compound & system & functional & remark & result \\
\hline
elementary step Ru(dmbd)(CO)$_{3}$* → Ru(CH$_{3}$C(CH$_{2}$)C(CH$_{2}$)CH$_{2}$)(CO)$_{3}$* + H* on NH-precovered Ru(10$\bar{1}$5) (5.9 NH/nm²) & 1.69 nm² cell, dmbd: 2,3-dimethylbutadiene & harmonic transition-state theory on r2SCAN+rVV10//rev-vdW-DF2 & the same calculation in rev-vdW-DF2 missed its lab check on clean surfaces' barriers; the layer rearranges into a higher form than its reference, and a lower one may exist; an adsorbed state may be short-lived; the barrier may be far too high, as the path may not begin at the reactant's lowest pose; the search may have missed a lower arrangement of the layer; may be too fast, as any rise to the separated fragments isn't counted; further bonds break past the saddle & log10 of the rate constant of the forward reaction in s⁻¹ at 200 °C 10.8; log10 of the rate constant of the forward reaction in s⁻¹ at 300 °C 11.1; log10 of the rate constant of the forward reaction in s⁻¹ at 400 °C 11.4 \\
reaction Rh(EtCp)(chd)* + O* → Rh(chd)* + cyclo[C(CH2CH3)(O)CHCHCHCH]* on Rh(211) precovered with 7.9 O per nm² & 1.78 nm² cell, chd: 1,3-cyclohexadiene & harmonic transition-state theory on rev-vdW-DF2 & this method missed its lab check on clean surfaces' barriers; the layer rearranges into a higher form than its reference, and a lower one may exist; an adsorbate's ring lies on the surface, and has nearly left its metal; the surface itself rearranges; DFT didn't follow the whole path; may be too fast, as any rise to the separated fragments isn't counted & lg(k$_{f}$/s⁻¹) at 200 °C, site-normalised, unit coverages -3.5; lg(k$_{f}$/s⁻¹) at 300 °C, site-normalised, unit coverages -0.5; lg(k$_{f}$/s⁻¹) at 400 °C, site-normalised, unit coverages 1.5 \\
fragmentation of surface-bound Al(N(CH$_{3}$)$_{2}$)3Cl into Al(N(CH$_{3}$)$_{2}$)2Cl and N(CH$_{3}$)$_{2}$ adsorbates on the aluminum-terminated (100) face of NiAl & - & harmonic transition-state theory on rev-vdW-DF2 & this method missed its lab check on barriers & log10 of the rate constant of the forward reaction in s⁻¹ at 200 °C 6.3; log10 of the rate constant of the forward reaction in s⁻¹ at 300 °C 7.5; log10 of the rate constant of the forward reaction in s⁻¹ at 400 °C 8.3; common logarithm of the rate constant of the back reaction in s⁻¹ per site, at 300 °C and unit coverages -0.3 \\
reaction Ir(Cp)* → Ir(cyclo[CCHCHCHCH])* + H* on Ir(100) & - & harmonic transition-state theory on optB88-vdW//rev-vdW-DF2 & the same calculation in rev-vdW-DF2 missed its lab check on barriers & log10 of the rate constant of the forward reaction in s⁻¹ at 200 °C -1.6; log10 of the rate constant of the forward reaction in s⁻¹ at 300 °C 0.8; log10 of the rate constant of the forward reaction in s⁻¹ at 400 °C 2.5 \\
dissociation of adsorbed SiH$_{3}$Cl into adsorbed SiH$_{2}$Cl and H on PF$_{3}$-precovered Ni/Si-terminated NiSi(111) (2.6 PF$_{3}$/nm²) & 1.16 nm² surface supercell & harmonic transition-state theory on rev-vdW-DF2 & this method missed its lab check on clean surfaces' barriers; an adsorbed state may be short-lived & log10 of the rate constant of the forward reaction in s⁻¹ at 200 °C 7.4; log10 of the rate constant of the forward reaction in s⁻¹ at 300 °C 8.2; log10 of the rate constant of the forward reaction in s⁻¹ at 400 °C 8.8 \\
the reaction Mo(PhEt)2* → Mo(PhEt)* + PhEt* on Mo(321) & PhEt: ethylbenzene & harmonic transition-state theory on rev-vdW-DF2 & this method missed its lab check on barriers; an adsorbate's ring lies on the surface, and has nearly left its metal; the barrier may be too low, as DFT didn't follow the whole path & log10 of the rate constant of the forward reaction in s⁻¹ at 200 °C 9.3; log10 of the rate constant of the forward reaction in s⁻¹ at 300 °C 10.0; log10 of the rate constant of the forward reaction in s⁻¹ at 400 °C 10.4; common logarithm of the rate constant of the back reaction in s⁻¹ per site, at 300 °C and unit coverages 6.1 \\
reaction MoH2Cp2* → MoH2(Cp)* + (Cp)* on Si-terminated tetragonal MoSi2(112) precovered with 3.6 N(CH3)2 per nm² & 1.65 nm² surface supercell & harmonic transition-state theory on r2SCAN+rVV10//rev-vdW-DF2 & the same calculation in rev-vdW-DF2 missed its lab check on clean surfaces' barriers; a lower path may have been missed; DFT didn't follow the whole path; may be too fast, as any rise to the separated fragments isn't counted & log10 of the rate constant of the forward reaction in s⁻¹ at 200 °C -4.7; log10 of the rate constant of the forward reaction in s⁻¹ at 300 °C -1.5; log10 of the rate constant of the forward reaction in s⁻¹ at 400 °C 0.8; log10(reaction probability per collision from the gas) at 300 °C, site blocking by the layer ignored -13.7 \\
reaction Pt(CH3)3(Cp)* → Pt(CH3)2(Cp)* + CH3* on Pt(111) & - & harmonic transition-state theory on optB88-vdW//rev-vdW-DF2 & the same calculation in rev-vdW-DF2 missed its lab check on barriers & log10 of the rate constant of the forward reaction in s⁻¹ at 200 °C 0.2; log10 of the rate constant of the forward reaction in s⁻¹ at 300 °C 2.8; log10 of the rate constant of the forward reaction in s⁻¹ at 400 °C 4.6; log10 of the reaction probability per gas-surface collision at 300 °C -4.3 \\
reaction Cu(dmap)* → Cu* + dmap* on Al/Cu-terminated η2-CuAl(001) (axes b < c < a) & dmap: 1-dimethylamino-2-propoxide & harmonic transition-state theory on optB88-vdW//rev-vdW-DF2 & the same calculation in rev-vdW-DF2 missed its lab check on barriers; the surface itself rearranges; DFT didn't follow the whole path & log10 of the rate constant of the forward reaction in s⁻¹ at 200 °C 7.8; log10 of the rate constant of the forward reaction in s⁻¹ at 300 °C 8.6; log10 of the rate constant of the forward reaction in s⁻¹ at 400 °C 9.2; common logarithm of the rate constant of the back reaction in s⁻¹ per site, at 300 °C and unit coverages 8.5 \\
elementary step CH$_{2}$N* → CH$_{2}$* + N* at the Si/Ti-terminated (0001) surface of Ti$_{5}$Si$_{3}$ & - & harmonic transition-state theory on rev-vdW-DF2 & this method missed its lab check on barriers; the program warned about an electronic state & log10 of the rate constant of the forward reaction in s⁻¹ at 200 °C 3.5; log10 of the rate constant of the forward reaction in s⁻¹ at 300 °C 5.2; log10 of the rate constant of the forward reaction in s⁻¹ at 400 °C 6.4 \\
reaction HfCpCl2* → HfCl2* + (Cp)* on Si-terminated HfSi(210) (axes b < c < a) & - & harmonic transition-state theory on r2SCAN+rVV10//rev-vdW-DF2 & the same calculation in rev-vdW-DF2 missed its lab check on barriers; DFT didn't follow the whole path & log10 of the rate constant of the forward reaction in s⁻¹ at 200 °C -3.4; log10 of the rate constant of the forward reaction in s⁻¹ at 300 °C -0.5; log10 of the rate constant of the forward reaction in s⁻¹ at 400 °C 1.6; common logarithm of the rate constant of the back reaction in s⁻¹ per site, at 300 °C and unit coverages 8.5 \\
reaction Zr(cyclo[C(CH2)CHCHCHCH])* → Zr* + cyclo[C(CH2)CHCHCHCH]* on Al-terminated D023-ZrAl3(110) & - & harmonic transition-state theory on optB88-vdW//rev-vdW-DF2 & the same calculation in rev-vdW-DF2 missed its lab check on barriers; a much lower path may exist & log10 of the rate constant of the forward reaction in s⁻¹ at 200 °C -13.1; log10 of the rate constant of the forward reaction in s⁻¹ at 300 °C -8.6; log10 of the rate constant of the forward reaction in s⁻¹ at 400 °C -5.4; common logarithm of the rate constant of the back reaction in s⁻¹ per site, at 300 °C and unit coverages 7.6 \\